Crystal; Symmetry; System; Functional; Remark; Mean Fermi velocity [×10⁵ m/s]
InMo6S8; R-3; r2SCAN structure; LAK; -; 2.03
ZrCo6Ge6; P6/mmm; r2SCAN structure; r2SCAN with spin–orbit coupling; -; 3.71
LaPt2Ge2; P2_1/c; r2SCAN structure, axes b < c < a; PBEsol; -; 4.60
CsAgCl3; I4/mmm; r2SCAN structure; r2SCAN with spin–orbit coupling; without dispersion, so weakly bound layers or chains may lie too far apart; 4.97
Zr3Cu2Zn; Fd-3m; r2SCAN structure; PBEsol; -; 1.98
cubic Laves phase Al2Lu; Fd-3m; r2SCAN structure; HSE06; -; 6.32
Hf2In5; P4/mbm; r2SCAN structure; r2SCAN; -; 5.10
Nb5Sb4; I4/m; r2SCAN structure; PBEsol; -; 3.60
cubic perovskite ScRh3B; -; r2SCAN structure; HSE06; -; 3.93
NaLi5Sn4; R3m; r2SCAN structure; r2SCAN; -; 5.56
NbRuB; Pmma; r2SCAN structure, axes b < c < a; LAK; -; 3.37
MoSi2-type Hf2Cu; I4/mmm; r2SCAN structure; LAK; -; 4.93
Ca3Ga5; Cmcm; r2SCAN structure, axes a < b < c; HSE06; -; 6.40
Lu2Zn17; R-3m; r2SCAN structure; r2SCAN; -; 7.95
YCoAl2; Cmcm; r2SCAN structure, axes a < c < b; PBEsol; -; 3.45
TaPt2; Cmcm; r2SCAN structure, axes c < b < a; LAK; -; 6.30
Pt13In9; C2/m; r2SCAN structure, axes b < c < a; LAK; -; 5.47
Zr2Ag; I4/mmm; r2SCAN structure; LAK; -; 5.21
La4B4Cl5; C2/m; r2SCAN structure, axes b < c < a; LAK; -; 7.57
SrCd2Ga2; I4/mmm; r2SCAN structure; r2SCAN with spin–orbit coupling; -; 9.64
rutile-type osmium dioxide; -; r2SCAN structure; PBEsol; -; 3.69
ZrIn2; I4_1/amd; r2SCAN structure; LAK; -; 6.31
AuGa2; Fm-3m; r2SCAN structure; HSE06; -; 14.1
Zr5Ni4Al; P4/m; r2SCAN structure; HSE06; -; 3.47
BaSn5; P6/mmm; r2SCAN structure; r2SCAN; -; 11.3
B2 RhBe; -; r2SCAN structure; LAK; -; 8.89
AuCu3-type ScGa3; -; r2SCAN structure; LAK; -; 9.67
Ti5CuSb3; P63/mcm; r2SCAN structure; HSE06; -; 3.96
tetragonal TiIr; -; r2SCAN structure; HSE06; the lattice has imaginary phonons at 295 K in one or more functionals; 6.55
KAu3Sn3; Pmmn; r2SCAN structure, axes a < b < c; LAK; -; 7.76
SnTa3S6; P63/mcm; r2SCAN structure; r2SCAN with spin–orbit coupling; -; 4.22
BaAg2; P6/mmm; r2SCAN structure; LAK; -; 7.44